crystal & case & functional & remark & result \\
\hline
bare Si(100), with buckled dimers (p(2×2)) & surface Si atom (bonded to 3 Si, and to Si of the adsorbate; 0.3 Å below the adsorbate-free surface's top heavy atom) beside reacted SiH(NMe2)3 (split into C4H13N2Si (on Si) and C2H6N (on Si)), coverage 0.85 per nm² & r²SCAN+rVV10 & other products may be lower & smallest bonded Si–Si distance 2.34 Å; max. Si-Si bond distance 2.41 Å; distance from Si to the bonded Si atom of the adsorbate 2.36 Å \\
substrate-free ZrO2 film 5 cation layers thick, cut parallel to the (111) plane of the monoclinic P21/c crystal & with 4 adsorbed H2O per face in a 49 Å² surface unit cell & r²SCAN+rVV10 & not checked against measurements & layer-averaged cation Bader charge (cation layer 1 from the surface, mean of top and bottom) 2.68 e; layer-averaged cation Bader charge (cation layer 2 from the surface, mean of top and bottom) 2.67 e; layer-averaged cation Bader charge (cation layer 3 from the surface, mean of top and bottom) 2.67 e \\